According to AM05, rhombohedral Co2NiGe2 (R3m) (remark: doubtful: it includes the strain energy of another functional's geometry) has an energy of formation of -0.19 eV/atom.
At the LDA+SOC level, hexagonal CuAg3 (P-6m2) shows a density of states within about 0.2 eV of the Fermi level of 0.297 states/eV per atom.
At the r²SCAN level, monoclinic Cr2Ta2C3 (C2/m) ((010) biaxial strain, ε = +2%) shows a longest distance from Cr to its first shell of neighbours of 2.005 Å and a strain normal to the (010) plane of -0.981 %.
At the r²SCAN level, cubic TiIrAgGa (F-43m) (fixed TiIrCuGa cell) shows a mean distance to the nearest neighbour of 2.627 Å and a mean distance from the Ag site to its 8 nearest neighbours of 2.627 Å.
At the LDA level, monoclinic PdPt3Ag (C2/c) shows a density of states within about 0.2 eV of the Fermi level of 1.532 states/eV per atom.
At the PET-MAD-S 1.6 (machine-learned potential) level, monoclinic Cs2Cd2BrCl5 (Cm) shows an energy of formation of -1.73 eV/atom.
According to HSE12s, trigonal SrFe2Sb2 (P-3m1) (fixed SrMn2Sb2 cell) (remark: doubtful: it relaxed to a cell whose proportions differ from the given one's by over 8%) has a calculated band gap of 0.00 eV.
At the LDA level, Ir3In (Pm-3m) (remark: doubtful) shows a mean Fermi velocity of 3.233 10⁵ m/s.
According to MACE-MPA-0+D3(BJ) (machine-learned potential), monoclinic KRb3Zn2Se4 (Cm) has a shear modulus (Hill average) of 7.41 GPa, a Young's modulus (Hill average) of 20.14 GPa, a highest zone-centre vibration of the computed cell of 214.9 cm⁻¹, an energy of mixing from K2ZnSe2 and Rb2ZnSe2 in the Ibam structure of 2.202 meV/atom, a Poisson's ratio (Hill average) of 0.358 and a longitudinal speed of sound in a polycrystal of 2.890 km/s.
At the PBEsol level, tetragonal In3BN2P2 (P-4m2) (+1.5% (001) biaxial strain, out-of-plane dimension fixed) (remark: without LO-TO splitting) shows a top optical phonon of 618 cm-1.
According to PBEsol, Zr2Co2Ag (Immm) (-1.5% biaxial strain in the (001) plane) (remark: without LO-TO splitting) has a top optical phonon of 303 cm-1.
According to SG4, FrK2F3 (P-3m1) (+2.4% uniaxial strain along [0001]) has a volume of 22.5 Å³/atom.
At the r²SCAN level, orthorhombic NaBiZr2O6 (Imm2) (remark: doubtful) shows an energy of formation of -2.80 eV/atom.
According to TM, monoclinic TiHf2NbC2 (Pm) has a calculated band gap of 0.00 eV.
According to PBEsol, trigonal In2Ga4N3Sb3 (P3m1) has a density of states within about 0.4 eV of the Fermi level of 0.213 states/eV per atom.
According to HSE06, hexagonal AuCu6Ge (P-6m2) (remark: doubtful: it includes the strain energy of another functional's geometry) has an energy of formation of -0.04 eV/atom.
At the PBEsol level, AgLi2PS4 (I-42m) shows a lowest optical phonon at the zone centre (negative if imaginary) of 50.03 cm⁻¹.
At the HSE06+D3(BJ) level, rhombohedral SrBi2O4 (R-3m) (ε_[11-20] = +3%, uniaxial) shows a calculated smallest direct gap of 3.558 eV.
According to HSE06, monoclinic Ba2N2F (C2/c) (+2% (001) biaxial strain, out-of-plane dimension fixed) (remark: doubtful: a missing or small moment may come from starting with too little spin, or none) has a calculated band gap of 0.00 eV.
According to r²SCAN, Rb2CaThO4 (P2/m) (+3.6% biaxial strain in the (010) plane) has a longest distance from Th to its first shell of neighbours of 2.385 Å and a strain normal to the (010) plane of -1.592 %.
At the PET-OMAD-S (machine-learned potential) level, hexagonal MoP (P-6m2) shows a shear modulus (Hill average) of 111.8 GPa, a Young's modulus (Hill average) of 286.5 GPa, an elastic constant C11 of 301.5 GPa, an elastic constant C12 of 126.4 GPa, an elastic constant C13 of 185.7 GPa and an elastic constant C33 of 427.4 GPa.
At the r²SCAN level, orthorhombic CsKAu2Se2 (Amm2) shows a highest zone-centre vibration of the computed cell of 230.2 cm⁻¹.
According to r²SCAN, MnGa2In6 (P-62m) (remark: without LO-TO splitting) has a top optical phonon of 160 cm-1.
At the r²SCAN level, PbSi7C8 (F-43m) shows a hole mass (harmonic mean over directions) of 0.771 m_e.
According to LDA, orthorhombic LiNi2AsP (Cmcm) (remark: doubtful: it includes the strain energy of another functional's geometry) has an energy of formation of -0.54 eV/atom.
At the r²SCAN level, AgIn2AsTe2 (I-4m2) shows an energy of formation of -0.37 eV/atom.
At the r²SCAN level, cubic Ag7Cu (Fm-3m) shows an electron-phonon coupling constant λ of 0.172 and an electrons' mean free path at 300 K of 37.52 nm.
According to GW (G₀W₀@HSE06), rhombohedral CuCNSe (R3m) (fixed CuCNS cell) has a calculated band gap of 3.37 eV.
According to HSE06, rhombohedral InGa3P3As (R3m) has a calculated smallest direct gap of 1.118 eV.
According to WC, h-TiAl2 has a density of states within about 0.2 eV of the Fermi level of 0.445 states/eV per atom.
At the PET-MAD-S 1.6 (machine-learned potential) level, tetragonal Ta4Rh4Ga2BiSb (I-4) shows a volume of 18.7 Å³/atom.
At the rSCAN level, monoclinic VSbO5 (C2/c) shows a mean electron mass of 1.44 m_e.